Simulation summary

crystal	symmetry	case	functional	remark	result
SiFI(a) → SiF(a) + I(a) on the Si-terminated (111) face of TiSi2, Strukturbericht C54	-	-	RPBE//rev-vdW-DF2	not checked against measurements	energy of reaction with all species adsorbed separately 0.05 eV
(Ga, Sb) co-doped anatase TiO2 (1 Ga_Ti + 1 Sb_Ti in 8 f.u.)	-	lowest-energy configuration found, relaxed to zero stress, space group P-42m	r2SCAN+rVV10	not checked against measurements	greatest distance of any O atom from its ideal site 0.06 Å
initially uncovered monoclinic-phase HfO2 (-111) facet following adsorption of 6.9 HCl per square nanometre	-	1.31 nm² slab cell	r2SCAN+rVV10	a rebuilt layer, which a real surface needn't reach	mean QTAIM (Bader) atomic charge in the starting surface, surface Hf subsequently bonded to 1 added Cl 2.69 e; mean Bader charge of surface Hf bonded to 1 added Cl, after modification 2.69 e; pre-modification average Hf–O back-bond distance (bonds that remain unbroken) at surface Hf sites that bind 1 added Cl 2.168 Å; average length of the unbroken Hf–O back bonds after surface modification, for surface Hf atoms with 1 added Cl attached 2.130 Å
[Hg(OH)(H2O)2]⁺(aq)	-	distorted T-shaped, singlet	ωB97M-V/SMD//B3LYP-D4 with no outer waters	-	highest occupied orbital eigenvalue ε_H -11.129 eV; ε_LUMO (orbital may be diffuse) -0.197 eV; solvation energy from a continuum solvent model -359.3 kJ mol⁻¹; dipole moment in the center-of-mass frame 8.82 D
one Bi atom on free-standing monolayer h-BN with a single B vacancy whose 3 rim atoms are replaced by O	-	-	r2SCAN+rVV10	this method missed its lab check	binding energy at the global-minimum site with respect to the free atom, positive if bound 0.21 eV; energy at the top of the pass-through barrier, relative to the atom far from the sheet 5.95 eV; most favorable site energy measured from bulk bismuth 2.34 eV; saddle-point energy for Bi permeation through the sheet, relative to bulk Bi 8.49 eV; relative energy of the deepest site (zero: adatom on pristine sheet) -0.03 eV; relative energy of the pass-through transition state (zero: adatom on pristine sheet) 6.12 eV
gas-phase dissociative electron attachment e⁻ + SbH2(NHMe) → SbH2⁻ + NHMe	-	-	PBE0-D3(BJ)//ωB97X-D3(BJ)	not checked against measurements	thermochemical reaction threshold ΔE(0 K) 0.91 eV
*CCHCH2CH(O)CHC + *O → *CCHCH(O)CH2CC + *OH on W(110)	-	-	harmonic transition-state theory on rev-vdW-DF2	this method missed its lab check on barriers	common logarithm of the rate constant of the forward reaction in s⁻¹ per site, at 200 °C and unit coverages -2.8; common logarithm of the rate constant of the forward reaction in s⁻¹ per site, at 300 °C and unit coverages -0.1; common logarithm of the rate constant of the forward reaction in s⁻¹ per site, at 400 °C and unit coverages 1.8; log10 of the reverse reaction rate per site in s⁻¹ at unit coverages and 300 °C 2.7
freestanding (011)-oriented ZrO2 thin film 8 cation layers thick, cut from the ferroelectric orthorhombic Pca2_1 phase	-	polar axis c, with 1 × (O²⁻ added on the positive face and O²⁻ taken off on the negative face) per 38 Å² cell	PBEsol on r2SCAN+rVV10 geometries	not checked against measurements	E(parent bulk) − E(monoclinic P21/c bulk) 52.3 meV per cation
amorphous In-Ga-Zn-O (In:Ga:Zn = 1:1:2)	-	Zn atom (bonded to 5 O; 2.87 Å from the defect) at interstitial H (charge +1; as a hydroxyl; nearest metals Zn at 2.3 Å, Ga at 2.4 Å, Ga at 2.7 Å, Zn at 2.9 Å and Zn at 3.1 Å)	r2SCAN	such values missed their lab check; a learned potential made the glass; includes a lasting rearrangement of the glass	⁶⁷Zn quadrupole coupling constant (C_Q) 32.5 MHz; η (EFG) 0.11
the aqueous reaction H2O + SiH4 → SiH3(OH) + H2	-	undissociated molecules at 1 mol/L in pure water, no explicit solvent	PBE0-D3(BJ)/SMD//B3LYP-D4	checked against only a few measurements	G(products) − G(reactants) at 25 °C -47.9 kJ mol⁻¹
hydrogen-terminated 4H-SiC(000-1) surface with bilayer-high steps	-	band of the Si-H stretch of SiH3 bonded to Si (3 modes per cell) at the reacting site after the step SiH2(g) + H* → SiH3* (at a surface Si atom at a step's edge; with very narrow terraces), 2.6 nm² per periodic cell	PBEsol	the product may have lower forms	intensity-weighted average harmonic wavenumber 2120 1/cm
amorphous In-Ga-Zn-O (In:Ga:Zn = 3:1:1)	-	O atom (neighbours Ga at 1.84 Å (which has 4 O), Zn at 1.97 Å (4 O), In at 2.21 Å (6 O)), defect-free, melt-quenched sample 3, broadened by 1 eV, energy scale aligned to the experimental peak of ZnO	r2SCAN with half a core hole	not checked against measurements; a learned potential made the glass	peak absorption cross section at the oxygen K edge (1st peak out of 3) 1.03 Mb; O K-edge absorption cross section at the 2nd of 3 peaks 0.88 Mb; O K-edge XANES peak cross-section (peak 3 of 3) 0.77 Mb
a single Mo adatom on monolayer MoS2	-	unreacted with the surface	PBEsol	the same calculation in r2SCAN+rVV10 missed its lab check	adatom binding energy E_b, free-atom reference (positive = bound) 1.98 eV
formation of H2O and SiH2(OH)(OSiH2F) from H2O2 and SiH2(OH)(SiH2F) in aqueous solution	-	1 molar in pure water, molecules treated as undissociated, explicit solvent omitted	PBE0-D3(BJ)/SMD//B3LYP-D4	checked against only a few measurements	G(products) − G(reactants) at 25 °C -544.5 kJ mol⁻¹
single F-for-O substitution in an amorphous oxide with cation composition In:Ga:Zn = 1:2:1	-	charge +1, as a fluoride ion, with F bonded to Ga at 1.95 Å, Zn at 2.13 Å, In at 2.29 Å	r2SCAN	a learned potential made the glass	highest local vibrational mode frequency of the defect (harmonic, frozen host) 398 1/cm; AIM charge q(F) of that atom -0.79 e
TS2 of the aqueous Si(OH)3-OSiH3 + H2O reaction (Si–O cleavage, cluster model of SiO2)	-	6 further explicit waters, in pure water, associative path; at this point: H transfer	ωB97M-V/SMD//B3LYP-D4	-	Wiberg bond order between the central Si and the leaving O 0.42; IAO net charge q(Si) of the central atom 1.86 e; IAO charge on the leaving O -0.91 e
the gas-phase dissociation AsHMe2 → AsMe2 + H	-	-	CCSD(T)//ωB97X-D3(BJ)	not checked against measurements	bond strength (BDE, 0 K) 3.06 eV
Si(110) with top-site H termination (one H per top Si atom) and 9.6 Cl per nm² substituted for H	-	removal of one surface atom as SiCl2(g), 1.25 nm² slab cell	r2SCAN+rVV10	not checked against measurements; an upper bound	energy required for removal at the least strongly held site found, any ligands being taken from the surface 3.38 eV
ZrN	Fm-3m	free-standing 0.46 nm thick (100) film, 2 atomic layers	r2SCAN	this method missed its lab check on elements' work functions	WF 2.54 eV
zinc oxide	-	phosphorus dopant on a zinc site, lowest-energy configuration for each charge state	HSE06	not checked against measurements	formation energy shift per percent of tensile biaxial (001) strain, q = +3, at E_F = E_V -153 meV/%; strain derivative of the defect formation energy under uniaxial tension along [100], charge state +3, Fermi level at the VBM -43 meV/%
ring opening of adsorbed cyclo[CCCH(O)CHCH] to CHCHCCCHO* on Mo(321)	-	-	harmonic transition-state theory on RPBE//rev-vdW-DF2	-	log10(k_1/s⁻¹), forward step, T = 200 °C 8.9; log10(k_1/s⁻¹), forward step, T = 300 °C 9.7; log10(k_1/s⁻¹), forward step, T = 400 °C 10.2; log10 of the reverse rate constant in s⁻¹ at 300 °C 5.8
one Ir atom on free-standing monolayer 1T-TiS2 with two S vacancies, one in each face and as close as they can be	-	-	HSE06+rVV10 on r2SCAN+rVV10 geometries	not checked against measurements; the empty opening is metastable; assumes that the spin changes freely	permeation barrier across the sheet, referenced to the landing site 0.91 eV; out-of-plane migration barrier through the layer, starting at the deepest site 1.24 eV
gaseous In(iPr-fmd)2	-	name: bis(N,N'-diisopropylformamidinato)indium	binary-encounter-Bethe (BEB) theory on Hartree-Fock orbitals with an ωB97M-V threshold	not checked against measurements	8 eV total electron ionisation (EI) cross-section 0.378 Å²; 10 eV total electron ionisation (EI) cross-section 1.23 Å²; 12 eV total electron ionisation (EI) cross-section 2.38 Å²; 15 eV total electron ionisation (EI) cross-section 6.03 Å²; 20 eV total electron ionisation (EI) cross-section 15.8 Å²; 30 eV total electron ionisation (EI) cross-section 30.7 Å²
zirconium silicate model compound Si(OH)3-OZr(OH)3 undergoing neutral Si–O hydrolysis in aqueous medium	-	neat H₂O, 3 added explicit H₂O, associative route other than the lowest-lying one located	LC-ωPBE-D3(BJ)/SMD//B3LYP-D4	this method missed its lab check; the metal has fewer neighbors than in many solids, so may react far more easily than its film; the metal may hold too few waters; forms with a further bridge, which can be much lower, were left out	largest free energy barrier at 25 °C measured from the reactants or any preceding minimum 81.8 kJ mol⁻¹
amorphous In-Ga-Zn-O (In:Ga:Zn = 3:1:2)	-	O atom (neighbours Ga at 1.83 Å (which has 4 O), Zn at 1.98 Å (4 O), In at 2.16 Å (5 O), In at 2.57 Å (5 O); 3.87 Å from the defect) at an O vacancy (charge +2; the missing O was bonded to 3 In and 1 Zn; nearest metals Zn at 1.9 Å, In at 2.3 Å, In at 2.4 Å, In at 2.6 Å and In at 3.4 Å)	r2SCAN	such values missed their lab check; a learned potential made the glass; includes a lasting rearrangement of the glass	¹⁷O NMR quadrupolar coupling parameter C_Q -3.74 MHz; η (EFG) 0.46
Cu atom inserted into amorphous La2Si2O7	-	charge state 0, averaged over cells	DD-PBE0 on r2SCAN geometries	not checked against measurements; a learned potential made the glass; charge or spin leaves the guest in some cells	migration energy barrier to a distance of 10 Å, referenced to the lowest site 1.72 eV
bond-switching model of amorphous SiO2 at normal density	-	one CO molecule, at the limiting constriction of one model cell, a ring with 10 Si and 10 O, centered 2.5 Å from the closest atom of the gas-free glass, tightest contact O–O at 2.68 Å	transition-state theory on r2SCAN+rVV10	not checked against measurements; the glass is a bond-switching model; uncertain by an order of magnitude or more; a real film may be far more permeable	log10 P at 25 °C for that cell (dilute-gas permeability P in mol/(m·s·Pa)) -19.8; log10 P at 200 °C for that cell (dilute-gas permeability P in mol/(m·s·Pa)) -18.0; log10 P at 400 °C for that cell (dilute-gas permeability P in mol/(m·s·Pa)) -17.1; log10 P at 900 °C for that cell (dilute-gas permeability P in mol/(m·s·Pa)) -16.0
cyclopentadienyl overlayer on Al3Ta(110) (Al-terminated)	-	slab cell with a surface area of 1.4 nm²	r2SCAN+rVV10//rev-vdW-DF2	not checked against measurements	E_f per adsorbate at 0.7 nm⁻² (average, referenced to CH4(g) and H2(g)) 5.67 eV; E_f per adsorbate at 1.4 nm⁻² (average, referenced to CH4(g) and H2(g)) 5.70 eV; E_f per adsorbate at 2.2 nm⁻² (average, referenced to CH4(g) and H2(g)) 5.78 eV; E_f per adsorbate at 2.9 nm⁻² (average, referenced to CH4(g) and H2(g)) 5.90 eV; E_f per adsorbate at 3.6 nm⁻² (average, referenced to CH4(g) and H2(g)) 6.03 eV; E_f per adsorbate at 4.3 nm⁻² (average, referenced to CH4(g) and H2(g)) 6.21 eV
monoclinic (P21/c) ZrO2 with La on 6.25% of the cation sites, Ga on 6.25% of the cation sites and compensating vacancies on 3.12% of the O sites	-	stress-free, one quasi-random Zr28La2Ga2O62 cell	r2SCAN+rVV10	not checked against measurements	computed band gap (counting any defect levels) 4.21 eV
formation of Ge(OH)3(OOH) and GeH3(OH) from H2O2 and Ge(OH)3(OGeH3) in aqueous solution	-	1 molar in pure water, molecules treated as undissociated, explicit solvent omitted	LC-ωPBE-D3(BJ)/SMD//B3LYP-D4	checked against only a few measurements	G(products) − G(reactants) at 25 °C 23.1 kJ mol⁻¹
elementary step *CHOH → *HCO + *H over Sc/Si-terminated ScSi(010) (lattice parameters ordered c < a < b)	-	-	rev-vdW-DF2	the program warned about an electronic state	r(O···H) of the scissile bond in the transition structure 1.22 Å; imaginary frequency of the transition state (magnitude, rigid slab) 1063 1/cm; net QTAIM charge on the adsorbate in the transition state -1.20 e; ΔZPE‡ (forward) -0.22 eV
a-Ta2O5 with a surface OH coverage of 4.7 per nm²	-	HfCl4 adsorbed, in-plane cell area 1.27 nm²	r2SCAN+rVV10	one patch of a glass that a learned potential made; the slab has a lower form	adsorption-induced dipole moment per cell, positive if its positive end points away from the surface -1.03 e Å; ZPVE contribution to the adsorption energy 0.04 eV; molar entropy of adsorption (harmonic) at 250 °C and 1 bar -192 J/(mol K)